DFT results

TaInF3 in Pm-3m
functional: r2SCAN+rVV10
remark: doubtful: it includes the strain energy of another functional's geometry
ΔE_f: -1.65 eV atom⁻¹

Fe5Al3 in Cmmm
functional: PET-OMat-S (machine-learned potential)
ΔE_f: -0.25 eV atom⁻¹

MnFe3CoNi3 in Imm2
functional: MACE-MPA-0 (machine-learned potential)
ΔE_f: -0.02 eV atom⁻¹

SrY2Te4 in P2/m
functional: SCAN
ΔE_f: -1.71 eV atom⁻¹

In2AsSb2P5 in I-4m2
functional: HSE
remark: doubtful: it includes the strain energy of another functional's geometry
ΔE_f: 0.21 eV atom⁻¹

In2AgP in Cmcm
functional: MS-PBEl
ΔE_f: 0.16 eV atom⁻¹

BaLa2Co in R-3m
functional: vdW-DF-cx
ΔE_f: 0.04 eV atom⁻¹

monoclinic Ba2BiTaO6
functional: HSE
ΔE_f: -2.62 eV atom⁻¹

BaSrCaFeO6 in F-43m
functional: SCAN
remark: doubtful: it includes the strain energy of another functional's geometry
ΔE_f: -2.45 eV atom⁻¹

BaNb4O6 in P4/mmm
functional: r²SCAN
ΔE_f: -2.72 eV atom⁻¹

Cu4Cd3GeBi4 in P-43m
functional: rSCAN
remark: doubtful: it includes the strain energy of another functional's geometry
ΔE_f: 0.13 eV atom⁻¹

RhCu3Al6 in P3m1
functional: r²SCAN
ΔE_f: -0.45 eV atom⁻¹

Sb2AuTe4 in P3m1
functional: DFT-LDA
remark: doubtful: it includes the strain energy of another functional's geometry
ΔE_f: 0.11 eV atom⁻¹

Ir7Co in Fm-3m
functional: HSE
ΔE_f: -0.08 eV atom⁻¹

Ag2AuSb4 in C2/m
functional: GGA-PBEsol
ΔE_f: 0.07 eV atom⁻¹

Ba2PdF6 in I4/mmm
functional: mBEEF
remark: doubtful: it includes the strain energy of another functional's geometry
ΔE_f: -3.22 eV atom⁻¹

CoNi3Cu4 in R3m
functional: GGA-PBEsol
ΔE_f: 0.05 eV atom⁻¹

SrLaAgSTe2 in Cmcm
functional: r²SCAN
ΔE_f: -1.63 eV atom⁻¹

Sr2WAgO6 in C2/m
functional: TM
remark: doubtful: it includes the strain energy of another functional's geometry
ΔE_f: -2.19 eV atom⁻¹

Cd3SnMgSe5 in R3m
functional: WC
remark: doubtful: it includes the strain energy of another functional's geometry
ΔE_f: -0.67 eV atom⁻¹

Ta3W4 in I4/mmm
functional: GGA-PBEsol
ΔE_f: -0.11 eV atom⁻¹

TiNi2Al5 in I4/mmm
functional: BLYP
ΔE_f: -0.55 eV atom⁻¹

Ru6Al5Sn in Cmmm
functional: mBEEF
remark: doubtful: it includes the strain energy of another functional's geometry
ΔE_f: -0.71 eV atom⁻¹

ZrPdAuTl in F-43m
functional: HSE
remark: doubtful: it includes the strain energy of another functional's geometry
ΔE_f: -0.50 eV atom⁻¹